DFT results

## ordered Sn0.5Ge0.5S0.25Te0.75 [R3m]
PET-OMat-S (machine-learned potential) results
Voigt–Reuss–Hill shear modulus: 16.06 GPa
polycrystalline Young's modulus (Hill): 40.81 GPa
elastic constant C11: 64.24 GPa
elastic constant C12: 21.02 GPa
elastic constant C13: 20.76 GPa
elastic constant C33: 30.80 GPa

## Cl2 F1 H1 Sr2 [P-4m2]
DFT (PBEsol) results
Voigt–Reuss–Hill shear modulus: 26.38 GPa
polycrystalline Young's modulus (Hill): 67.14 GPa
elastic constant C11: 87.60 GPa
elastic constant C12: 25.24 GPa
elastic constant C13: 36.91 GPa

## In4GaAsP4 [R3m]
DFT (PBEsol) results
Voigt–Reuss–Hill shear modulus: 32.70 GPa
polycrystalline Young's modulus (Hill): 84.22 GPa
elastic constant C11: 114.6 GPa
elastic constant C12: 43.75 GPa
elastic constant C13: 37.54 GPa
elastic constant C33: 128.4 GPa

## Zr2TaCN [C2]
MACE-MPA-0 (machine-learned potential) results
Voigt–Reuss–Hill shear modulus: 92.01 GPa
polycrystalline Young's modulus (Hill): 240.2 GPa
polycrystalline Poisson's ratio ν (Hill average): 0.305
aggregate compressional wave velocity VP: 5.976 km s⁻¹
aggregate shear-wave velocity VS: 3.164 km s⁻¹
θD from elastic constants: 436.1 K

## Hg1 Ni4 Sb1 [C2/m]
MACE-MPA-0 (machine-learned potential) results
Voigt–Reuss–Hill shear modulus: 24.35 GPa
polycrystalline Young's modulus (Hill): 68.85 GPa
polycrystalline Poisson's ratio ν (Hill average): 0.414
aggregate compressional wave velocity VP: 3.888 km s⁻¹
aggregate shear-wave velocity VS: 1.491 km s⁻¹
θD from elastic constants: 208.5 K

## Nb4Pt [R-3m]
PET-OMat-S (machine-learned potential) results
Voigt–Reuss–Hill shear modulus: 59.21 GPa
polycrystalline Young's modulus (Hill): 160.7 GPa
elastic constant C11: 263.1 GPa
elastic constant C12: 160.2 GPa
elastic constant C13: 137.2 GPa
elastic constant C33: 290.5 GPa

## Br6 Ca1 La1 Na1 [P3]
DFT (PBEsol) results
Voigt–Reuss–Hill shear modulus: 15.07 GPa
polycrystalline Young's modulus (Hill): 39.58 GPa
elastic constant C11: 51.31 GPa
elastic constant C12: 22.90 GPa
elastic constant C13: 30.18 GPa

## Ga1 Mg1 P1 [P4/nmm]
SevenNet-l3i5 (machine-learned potential) results
Voigt–Reuss–Hill shear modulus: 19.95 GPa
polycrystalline Young's modulus (Hill): 53.30 GPa
elastic constant C11: 84.69 GPa
elastic constant C12: 63.40 GPa
elastic constant C13: 30.70 GPa
elastic constant C33: 76.70 GPa